Computed values

| Compound | Symmetry | Case | Method | Volume [Å³/atom] |
|---|---|---|---|---|
| Pb7Se3Te4 | R-3m | +0.8% uniaxial strain along [0001] | PET-OMAD-S (machine-learned potential) | 31.3 |